Calculated properties

Ag$_{7}$CuRh (Imm2) was studied in DFT-PBEsol, where its density of states within about 0.4 eV of the Fermi level equals 0.451 states/eV per atom, its shear modulus (Hill average) equals 38.41 GPa, its Young's modulus (Hill average) equals 105.3 GPa, its highest zone-centre vibration of the computed cell equals 183.5 cm⁻¹, its energy of mixing from RhCu8 and RhAg8 in the I4/mmm structure equals 35.40 meV/atom and its Poisson's ratio (Hill average) equals 0.370.